{"formula": "AuAsCO", "sg": "P21/m", "case": "on the lattice of AgAsCO", "xc": "HSE06+D3(BJ)", "remark": "without LO-TO splitting", "maximum zone-center phonon frequency (no LO-TO splitting) [cm^-1]": 2046}
{"formula": "BaSeO3", "sg": "P2_1/m", "xc": "r2SCAN", "remark": "without LO-TO splitting", "maximum zone-center phonon frequency (no LO-TO splitting) [cm^-1]": 803}
{"formula": "Mg2Be4S3Se3", "sg": "P3m1", "xc": "PET-MAD-S 1.6 (machine-learned potential)", "remark": "without LO-TO splitting", "maximum zone-center phonon frequency (no LO-TO splitting) [cm^-1]": 633}
{"formula": "SrTiP2O8", "sg": "P-3", "xc": "r2SCAN", "remark": "without LO-TO splitting", "maximum zone-center phonon frequency (no LO-TO splitting) [cm^-1]": 1181}
{"formula": "CaBa4Se3S2", "sg": "Cm", "case": "cell parameters taken from CaPb4Se3S2", "xc": "PBEsol", "remark": "without LO-TO splitting", "maximum zone-center phonon frequency (no LO-TO splitting) [cm^-1]": 269}
{"formula": "ZrTiV4Mo6", "sg": "C2/m", "xc": "r2SCAN", "remark": "without LO-TO splitting", "maximum zone-center phonon frequency (no LO-TO splitting) [cm^-1]": 288}
{"formula": "Nb3W5", "sg": "Im-3m", "xc": "PET-OMAD-S (machine-learned potential)", "remark": "without LO-TO splitting", "maximum zone-center phonon frequency (no LO-TO splitting) [cm^-1]": 252}
{"formula": "BeHg4Se5 (beryllium mercury selenide)", "sg": "I-4", "case": "+2% biaxial strain parallel to (001)", "xc": "PBEsol", "remark": "without LO-TO splitting", "maximum zone-center phonon frequency (no LO-TO splitting) [cm^-1]": 438}
{"formula": "InGa3Sb3As", "sg": "Pmm2", "case": "[100] axis strained uniaxially by +0.75%", "xc": "MACE-MPA-0 (machine-learned potential)", "remark": "without LO-TO splitting", "maximum zone-center phonon frequency (no LO-TO splitting) [cm^-1]": 217}
{"formula": "Ga3Al2Bi3Sb2 (gallium aluminum bismuth antimonide)", "sg": "C2", "case": "+2.4% biaxial strain parallel to (001)", "xc": "PBEsol", "remark": "without LO-TO splitting", "maximum zone-center phonon frequency (no LO-TO splitting) [cm^-1]": 281}
{"formula": "MgRuO4 (magnesium ruthenium oxide)", "sg": "Pnc2", "xc": "HSE06", "remark": "doubtful: it relaxed to a cell whose proportions differ from the given one's by over 8%; without LO-TO splitting", "maximum zone-center phonon frequency (no LO-TO splitting) [cm^-1]": 814}
{"formula": "PbSnSSe", "sg": "R3m", "case": "+1.6% biaxial strain in the (0001) plane", "xc": "r2SCAN", "remark": "without LO-TO splitting", "maximum zone-center phonon frequency (no LO-TO splitting) [cm^-1]": 223}
{"formula": "beta-MoB", "sg": "Cmcm", "case": "-1.6% biaxial strain parallel to (001)", "xc": "MACE-MPA-0 (machine-learned potential)", "remark": "without LO-TO splitting", "maximum zone-center phonon frequency (no LO-TO splitting) [cm^-1]": 660}
{"formula": "Ni-Zn-Al compound Ni3Zn2Al", "sg": "Cmmm", "xc": "PET-OMat-S (machine-learned potential)", "remark": "without LO-TO splitting", "maximum zone-center phonon frequency (no LO-TO splitting) [cm^-1]": 320}
{"formula": "Hf-Ta compound HfTa", "sg": "Fd-3m", "case": "cell parameters taken from HfW", "xc": "HISS", "remark": "without LO-TO splitting", "maximum zone-center phonon frequency (no LO-TO splitting) [cm^-1]": 172}
{"formula": "Li2NaTaS4 (lithium sodium tantalum sulfide)", "sg": "P-42m", "xc": "r2SCAN", "remark": "without LO-TO splitting", "maximum zone-center phonon frequency (no LO-TO splitting) [cm^-1]": 451}
{"formula": "ScTi2N (scandium titanium nitride)", "sg": "Cmmm", "xc": "PET-MAD-S 1.6 (machine-learned potential)", "remark": "without LO-TO splitting", "maximum zone-center phonon frequency (no LO-TO splitting) [cm^-1]": 567}
{"formula": "cubic TiS2", "sg": "Fd-3m", "xc": "PBEsol", "remark": "without LO-TO splitting", "maximum zone-center phonon frequency (no LO-TO splitting) [cm^-1]": 379}
{"formula": "In6P2AsSb3", "sg": "P3m1", "xc": "PET-OMat-S (machine-learned potential)", "remark": "without LO-TO splitting", "maximum zone-center phonon frequency (no LO-TO splitting) [cm^-1]": 286}
{"formula": "In3GaSb4 (indium gallium antimonide)", "sg": "P-4m2", "xc": "PBEsol", "remark": "without LO-TO splitting", "maximum zone-center phonon frequency (no LO-TO splitting) [cm^-1]": 199}
{"formula": "Cu2CrS4", "sg": "P-42m", "case": "+2% biaxial strain in the (001) plane, other dimensions held", "xc": "LDA", "remark": "without LO-TO splitting", "maximum zone-center phonon frequency (no LO-TO splitting) [cm^-1]": 488}
{"formula": "Ge5C", "sg": "P2_1", "case": "[010] axis strained uniaxially by +1.5%", "xc": "PET-MAD-S 1.6 (machine-learned potential)", "remark": "without LO-TO splitting", "maximum zone-center phonon frequency (no LO-TO splitting) [cm^-1]": 540}
{"formula": "Ti2N2S", "sg": "I4/mmm", "xc": "r2SCAN", "remark": "without LO-TO splitting", "maximum zone-center phonon frequency (no LO-TO splitting) [cm^-1]": 655}
{"formula": "YSeO3F", "sg": "P2_1/m", "case": "[100] axis strained uniaxially by -1.5%", "xc": "r2SCAN+D3(BJ)-ATM", "remark": "without LO-TO splitting", "maximum zone-center phonon frequency (no LO-TO splitting) [cm^-1]": 869}